Computed values

With r2SCAN on HSE06 geometries, we obtain for substitutional Au on the Al site (Au_Al) in 2H-AlN (charge 0, spin 1, about C1 symmetry, nucleus: N with 3 Al at 1.83 to 1.88 Å and 1 Au at 2.12 Å, 2.12 Å from the atom with the most spin) a ¹⁴N nuclear quadrupole coupling constant of 2.61 MHz and a Voronoi spin population of the atom of 0.207 electrons.
With PBEsol on HSE06 geometries, we obtain for substitutional Si on the B site complexed with antisite B on the N sublattice (Si_B–B_N) in h-BN in #194 (at the measured lattice, charge 0, spin 1/2, about Cs symmetry, nucleus: N with 3 B at 1.43 to 1.46 Å, 2.54 Å from the atom with the most spin, mean of 2 alike) (remark: the sign means little, as η is near 1) a ¹⁴N nuclear quadrupole coupling constant of 0.64 MHz.